DFT results

monoclinic Cs4V2O7 [C2/m]; r²SCAN; formation energy per atom: -2.47 eV/atom
PbFCl-type BaBrF; r²SCAN; formation energy per atom: -3.45 eV/atom
KIr4ZnGaP2 [P4/mmm], no spin; r²SCAN; formation energy per atom: -0.52 eV/atom
MgFeGaS4 [I-4]; r²SCAN; formation energy per atom: -0.90 eV/atom
NaAlSn2 [C2221]; PBE; formation energy per atom: -0.11 eV/atom
rhombohedral AuScO2 [R-3m]; HSE06; formation energy per atom: -2.32 eV/atom
trigonal AuCd [P31m]; r²SCAN; formation energy per atom: -0.21 eV/atom; vs experimental value: AuCd (phase not stated): formation enthalpy -9.28 kcal/mol (298.15 K)
UAl2C2 [P-3m1]; r²SCAN; formation energy per atom: -0.28 eV/atom
trigonal LiEuAlF6 [P-31c]; r²SCAN; formation energy per atom: -3.81 eV/atom
monoclinic Ta3SI7 [Cm]; r2SCAN+rVV10; formation energy per atom: -0.66 eV/atom
orthorhombic InAlP2 [Pna2_1]; r2SCAN+rVV10; formation energy per atom: -0.54 eV/atom
trigonal BaMn2N2 [P-3m1]; r2SCAN+rVV10; formation energy per atom: -0.63 eV/atom
PdIBr [P21/c]; r2SCAN+rVV10; formation energy per atom: -0.31 eV/atom
orthorhombic Cs2Li2CrSe4 [Ibam]; r2SCAN+rVV10; formation energy per atom: -1.21 eV/atom
tetragonal MgGa2GeN4 [I-42m]; r²SCAN; formation energy per atom: -0.67 eV/atom
Ta2Ir2InSb [I-42d]; PBE; formation energy per atom: -0.42 eV/atom
monoclinic Rb3Co2O5 [Cm]; r2SCAN+U; formation energy per atom: -1.34 eV/atom
NaFeCrO5 [C2/c]; r²SCAN; formation energy per atom: -1.85 eV/atom
monoclinic TiClF2 [Cm]; r2SCAN+U; formation energy per atom: -3.04 eV/atom
monoclinic CsAuClF2 [C2/m]; r2SCAN+rVV10; formation energy per atom: -1.72 eV/atom
Ti2VSb [Ama2]; r²SCAN; formation energy per atom: -0.36 eV/atom
trigonal Cr3ZnSb3Te [P3m1]; r²SCAN; formation energy per atom: -0.16 eV/atom
hexagonal Tc3Ir [P6_3/mmc]; r²SCAN; formation energy per atom: -0.25 eV/atom
orthorhombic CeMoIr4Si2 [Immm]; r²SCAN; formation energy per atom: -0.64 eV/atom